r2SCAN+U run on GeO2 (germanium(IV) oxide) [I4/m] finished: calculated density = 5.10 g/cm^3 [experiment: GeO2 (amorphous): density = 3.64 g/cm³]
DFT-r2SCAN run on ScAl3O6 [C2/m] finished: calculated density = 2.50 g/cm^3, decomposition energy (negative if stable) = 72 meV per atom, cohesive energy (E_coh) = 6.56 eV/atom